* Si–Si bond cleavage by water in the presence of aqueous ethylenediamine in the Si model cluster Si(OH)3-SiH3, with 3 extra explicit water molecules and 1 M etchant, via an associative route: ωB97M-V/SMD//B3LYP-D4 (remark: this method missed its lab check) relative electronic energy of the H-transfer transition state TS4 (separated reactants as zero) -41.4 kJ/mol, E_elec(PC) rel. to isolated reactants -162.5 kJ/mol
* Si-O bond breaking by H3PO4(aq) plus H3O⁺(aq) in SiO2 modeled as a SiF3-OSi(OH)3 cluster, associative route in 1 M pre-associated etchant with 3 extra explicit solvent waters: ωB97M-V/SMD//B3LYP-D4 (remark: this method missed its lab check) electronic energy ΔE of transition state 4 (Si–O bond rupture) referenced to the free reactants -23.2 kJ/mol, E_elec(PC) rel. to isolated reactants -47.5 kJ/mol
* reaction in which H2O2 in water oxidizes the germanium–tin bond of the GeSn model cluster GeF3-SnH3, microsolvated by 3 additional H2O, c(etchant) = 1 mol/L, oxidation in multiple steps: ωB97M-V/SMD//B3LYP-D4 (remark: this method missed its lab check) electronic energy of the fourth transition state relative to the separated reactants (Sn-O forms and Sn-O breaks) -4.7 kJ/mol, electronic energy of the fourth intermediate relative to the separated reactants (with the bond broken and nothing in its place) -20.3 kJ/mol, electronic energy of the fifth transition state relative to the separated reactants (Ge-O forms and O-O breaks) 50.2 kJ/mol, E_elec(PC) rel. to isolated reactants -427.9 kJ/mol
* the aqueous oxidation of the Ge-Si bond of Ge(OSiH3)3-SiH3 (a cluster model of SiGe under its native oxide) by HO2⁻, 3 further explicit waters, etchant at 1 mol/L, multistep oxidation: ωB97M-V/SMD//B3LYP-D4 (remark: this method missed its lab check) electronic energy of the fourth transition state relative to the separated reactants (Ge-O forms and O-O breaks) -89.6 kJ/mol, E_elec(PC) rel. to isolated reactants -559.8 kJ/mol
* the aqueous cleavage of the Ge-O bond of GeF3-OSiH3 (a cluster model of SiGe's oxide) by OH⁻, 3 further explicit waters, etchant at 1 mol/L, associative path: ωB97M-V/SMD//B3LYP-D4 (remark: this method missed its lab check) electronic energy ΔE of transition state 4 (Ge–O bond rupture) referenced to the free reactants -176.6 kJ/mol, E_elec(PC) rel. to isolated reactants -191.4 kJ/mol
* H2SO4-mediated Si–O bond hydrolysis in SiF3–OSiH3 (SiO2 cluster model) in water, associative route in 1 M pre-associated etchant with 3 extra explicit solvent waters: ωB97M-V/SMD//B3LYP-D4 (remark: this method missed its lab check; no saddle was found, so a constrained structure stands in for it) electronic energy ΔE of transition state 4 (Si–O bond rupture) referenced to the free reactants -11.1 kJ/mol
* aqueous cleavage of the Si-N bond of SiF3-NHSiH3 (a cluster model of silicon nitride) by acetic acid, with 3 extra explicit water molecules and 1 M etchant, via an associative route: ωB97M-V/SMD//B3LYP-D4 (remark: this method missed its lab check) electronic energy of the fourth transition state relative to the separated reactants (Si-O forms) -64.9 kJ/mol, electronic energy of INT4 (adduct) relative to the separated reactants -83.9 kJ/mol, electronic energy ΔE of transition state 5 (Si–N scission) with respect to the free reactants -38.7 kJ/mol, E_elec(PC) rel. to isolated reactants -97.0 kJ/mol
* the aqueous cleavage of the Ge-O bond of GeF3-OSiH3 (a cluster model of SiGe's oxide) by HF with H3O⁺, 3 further explicit waters, etchant at 1 mol/L, its parts already together, associative path: ωB97M-V/SMD//B3LYP-D4 (remark: this method missed its lab check; the vibrations don't confirm a saddle) electronic energy ΔE of transition state 4 (Ge–O bond rupture) referenced to the free reactants -70.0 kJ/mol